Computed values

Formula, Symmetry, Functional, Remark, Bulk modulus divided by modulus of rigidity, Compressional wave velocity [km/s], Transverse sound velocity [km/s], Average elastic wave velocity vm [km/s], Characteristic Debye temperature Θ [K], Minimum lattice thermal conductivity κ_min [W/m·K]
La1 Mg8 Sr3, No. 160, r2SCAN meta-GGA, "metallic, and in good metals electrons carry most of the heat", 1.55, 4.53, 2.67, 2.95, 281, 0.56
Mn4N3, I4/mmm, r2SCAN meta-GGA, "metallic, and in good metals electrons carry most of the heat", 1.40, 6.69, 4.05, 4.48, 616, 1.8
C26H32N2O8, No. 2, r2SCAN+rVV10, -, 1.82, 3.88, 2.18, 2.43, 355, 1.1
I2 La2 O4 Si1, No. 2, r2SCAN+rVV10, -, 2.23, 3.03, 1.61, 1.80, 190, 0.44